DFT results

- a single Mo adatom on Mo(110) with Ag in a quarter of its top layer: r²SCAN+rVV10 (remark: the added element's arrangement is assumed) shortest interatomic distance to Mo at the equilibrium adsorption site (lowest in energy) 2.37 angstrom, height h at the preferred adsorption site, above the top atom of the clean surface 1.32 angstrom, Bader charge q in the most favorable site -0.02 e, absolute Hirshfeld spin moment of the adatom at its most stable site 0.00 Bohr magnetons